* Ca2La5Si2 (Cmce): r²SCAN average volume per atom 35.6 A^3/atom
* BiHgBr5 (C2/c): r2SCAN+rVV10 occupied Br 4p band center relative to the valence band maximum -1.66 eV
* LaTa2Ru3 (P4/mmm): r²SCAN ratio of absorption cross-section to particle volume for a small sphere suspended in water at wavelengths of 400 to 700 nm 9.1 μm²/μm³, ratio of absorption cross-section to particle volume for a small sphere suspended in water at wavelengths of 700 to 1350 nm 3.8 μm²/μm³
* CsNaIn2I4 (P2/m): r2SCAN+rVV10 energy separation between the two highest valence bands 0.87 eV
* Cu3Au4Ga (Pmma): r²SCAN free-carrier plasma frequency 7.17 eV, vF,rms 10.2 ×10⁵ m/s, ρ·λ 10.2 ×10⁻¹⁶ Ω m², ωp,min 6.86 eV, maximum plasma frequency 7.44 eV, ρλ along the most favorable axis 9.62 ×10⁻¹⁶ Ω m²
* Sc4Ru2Zn (R-3m): r²SCAN zz component of the Ru electric-field-gradient tensor in its principal axis system 1.83 ×10²¹ V/m², η of the EFG at Ru 0.00, magnitude of CQ(Ru) 20.3 MHz, highest zero-field quadrupole resonance frequency of the Ru nuclei 6.10 MHz, zz component of the Zn electric-field-gradient tensor in its principal axis system -0.14 ×10²¹ V/m², η of the EFG at Zn 0.00
* Sr2Ag3Sn6 (P-62m): r²SCAN interband imaginary permittivity ε″ at 3 eV 16, interband imaginary permittivity ε″ at 5 eV 3.4
* Rh2SnSb (Pmc2_1), Mössbauer hyperfine parameters of 121Sb: r²SCAN isomer shift at Sb nuclei (InSb standard) 1.37 mm/s, antimony nuclear quadrupole coupling e²Qq 4.27 mm/s, zz component of the Sb electric-field-gradient tensor in its principal axis system -9.75 ×10²¹ V/m², η of the EFG at Sb 0.90
* Rb2CuTaS4 (Fddd): r2SCAN+rVV10 shifted to the HSE06 gap RI at 589 nm (along a) 2.36, index of refraction along b at a wavelength of 589 nm 2.17, refractive index along the c axis at 589 nm 2.13
* CrNiPt2 (I4/mmm): r²SCAN size of the spin moment per chromium atom with spin-orbit interaction included 2.94 μ_B, size of the spin moment per nickel atom with spin-orbit interaction included 0.78 μ_B
* ordered Pt3In0.75Ga0.25 (P4/mmm): r²SCAN ratio of absorption cross-section to particle volume for a small sphere suspended in water at wavelengths of 400 to 700 nm 12 μm²/μm³, ratio of absorption cross-section to particle volume for a small sphere suspended in water at wavelengths of 700 to 1350 nm 3.9 μm²/μm³
* Sc2IrPd (P4/mmm): r²SCAN magnitude of CQ(Pd) 18.5 MHz, highest zero-field quadrupole resonance frequency of the Pd nuclei 5.54 MHz
* C30H22 (P-1): r2SCAN+rVV10 electron occupation of the 2p subshell per carbon atom 3.1, occupied C 2p band center relative to the valence band maximum -5.03 eV, electron occupation of the 1s subshell per hydrogen atom 0.7, occupied H 1s band center relative to the valence band maximum -5.69 eV
* SrPd3P (P4/nmm): r²SCAN spectral reflectance R(λ) at 450 nm 45 %, spectral reflectance R(λ) at 550 nm 50 %, spectral reflectance R(λ) at 633 nm 49 %, spectral reflectance R(λ) at 650 nm 49 %
* α-VIr: r²SCAN (remark: With all its spins parallel, the crystal lies 0.47 meV per spin above this order in r2SCAN, which is far less than in the model. So its spins don't follow the model, and none of these values can be relied on) Curie–Weiss temperature -62 K
* BaNiNp2S4 (Cmcm): r²SCAN D(EF) 0.12 per eV per atom